First-principles data

r2SCAN meta-GGA predicts that a (100) slab of beta-NaGaO2 has a semilocal electron affinity of 2.89 eV and a semilocal ionisation energy of 6.45 eV. r2SCAN meta-GGA gives a (100) slab of orthorhombic MgSiN2 (space group No. 33) a semilocal electron affinity of 0.90 eV and a semilocal ionisation energy of 5.68 eV. r2SCAN+rVV10 predicts that a (201) slab of SrO2 (space group No. 62) has a semilocal electron affinity of 0.74 eV and a semilocal ionisation energy of 3.77 eV. r2SCAN+rVV10 gives a (010) slab of P2Te2O9 (space group No. 9) (remark: a learned potential puts a cut that couldn't be used 0.10 J/m² lower) a semilocal electron affinity of 4.08 eV and a semilocal ionisation energy of 8.40 eV. r2SCAN+rVV10 gives a (001) slab of CdSbP (space group No. 5) a semilocal electron affinity of 3.76 eV and a semilocal ionisation energy of 4.19 eV. r2SCAN+rVV10 predicts that a (001) slab of TbIBr2 (space group No. 12) (remark: 4f levels left out) has a semilocal electron affinity of 3.65 eV and a semilocal ionisation energy of 7.15 eV. r2SCAN+rVV10 predicts that a (0001) slab of ThNF (space group No. 166) has a semilocal electron affinity of 1.75 eV and a semilocal ionisation energy of 4.30 eV. r2SCAN+rVV10 gives the (101) surface of Ag2InGaTe4 (space group I-4) a semilocal electron affinity of 4.31 eV and a semilocal ionisation energy of 5.12 eV.